Compound	Space group	System	Method	Remark	Result
hexagonal SrPdO₃	P6₃/mmc, no. 194	-	GGA-PBEsol	-	harmonic average of the effective mass of holes over crystal directions 2.033 m₀
monoclinic Li₂CdSiS₂Se₂	Pm, no. 6	-	BEEF-vdW	-	harmonic average of the effective mass of holes over crystal directions 0.809 m₀; median optical transition energy E_med 5.942 eV; energy relative to the ordered Fmm2 structure 1.319 meV per atom
hexagonal PbGeTeO₆	P-6c2, no. 188	-	r²SCAN	-	harmonic average of the effective mass of holes over crystal directions 0.719 m₀; G_Hill 48.12 GPa; polycrystalline Young's modulus (Hill) 126.9 GPa; C11 247.6 GPa; C12 125.2 GPa
Ti2Pd2GaSb	Ama2	-	r²SCAN	-	harmonic average of the effective mass of holes over crystal directions 0.930 m₀; energy relative to the ordered I-42d structure -2.205 meV per atom
triclinic C₁₀H₆Se₂	P-1, no. 2	at 0.5 GPa	LDA	-	harmonic average of the effective mass of holes over crystal directions 2.076 m₀
tetragonal Rb₂SiH₅F	I4mm, no. 107	-	SCAN	-	harmonic average of the effective mass of holes over crystal directions 1.627 m₀
SiO2	P212121	+2% biaxial strain in the (010) plane	GLLB-SC	-	harmonic average of the effective mass of holes over crystal directions 2.045 m₀
C16H10HgN4S4	C2	-2.4% biaxial strain in the (001) plane	LDA	doubtful	harmonic average of the effective mass of holes over crystal directions 8.423 m₀
orthorhombic Al₂NP	Pmn2₁, no. 31	-	sX-LDA	doubtful	harmonic average of the effective mass of holes over crystal directions 0.373 m₀
tetragonal Rb₂TeCl₄Br₂	I4/mmm, no. 139	-	LDA	-	harmonic average of the effective mass of holes over crystal directions 1.470 m₀
monoclinic Sc₄Ta₃NbO₁₆	C2, no. 5	-	r²SCAN	doubtful	harmonic average of the effective mass of holes over crystal directions 2.554 m₀
orthorhombic Cu₂ZnTiS₂Se₂	Fmm2, no. 42	-	optB86b-vdW	-	harmonic average of the effective mass of holes over crystal directions 0.909 m₀
orthorhombic Ba₂HfZrF₁₂	C222, no. 21	+1.5% biaxial strain in the (100) plane, other dimensions held	GGA-PBEsol	doubtful	harmonic average of the effective mass of holes over crystal directions 1.785 m₀
rhombohedral BiInSe₃	R3m, no. 160	-	r²SCAN+D4	-	harmonic average of the effective mass of holes over crystal directions 0.553 m₀
trigonal MgZnMo₂N₄	P-3m1, no. 164	-	mTASK	-	harmonic average of the effective mass of holes over crystal directions 0.633 m₀
monoclinic N	C2/c, no. 15	at 4 GPa	rev-vdW-DF2	-	harmonic average of the effective mass of holes over crystal directions 3.277 m₀
monoclinic KScS₂	C2, no. 5	on the lattice of KAlS2	mBEEF	-	harmonic average of the effective mass of holes over crystal directions 2.090 m₀
rhombohedral LaSn₂BiO₆	R-3, no. 148	-	LAK	-	harmonic average of the effective mass of holes over crystal directions 1.923 m₀
monoclinic C₅H₈Cl₈V₂O₅	P2₁/c, no. 14	-	rVV10	-	harmonic average of the effective mass of holes over crystal directions 5.778 m₀; G_Hill 5.14 GPa; polycrystalline Young's modulus (Hill) 13.67 GPa; Poisson's ratio from the Hill-averaged bulk and shear moduli 0.331
monoclinic TlInP₂S₆	P2₁, no. 4	-	r²SCAN	-	harmonic average of the effective mass of holes over crystal directions 1.402 m₀
CaZnPH	P63mc	-	GGA-PBEsol	-	harmonic average of the effective mass of holes over crystal directions 0.392 m₀
BaBiSbB2O7	R3	-	r²SCAN	-	harmonic average of the effective mass of holes over crystal directions 1.258 m₀
alpha-O	-	at 3 GPa	r²SCAN+D3(BJ)	doubtful	harmonic average of the effective mass of holes over crystal directions 3.532 m₀
trigonal Mg₅HgS₄Te₂	P3m1, no. 156	-	TASK	-	harmonic average of the effective mass of holes over crystal directions 0.572 m₀